Simulation summary

Formula	Symmetry	Method	Hole effective mass (harmonic mean over directions) [m₀]	Arithmetic mean of the Voigt and Reuss shear moduli [GPa]	Modulus of elasticity (Hill average) [GPa]	νH	Longitudinal wave speed cL in a polycrystal [km/s]
BaSrH3I	C2/m	PBEsol	0.314	19.69	49.38	0.254	3.543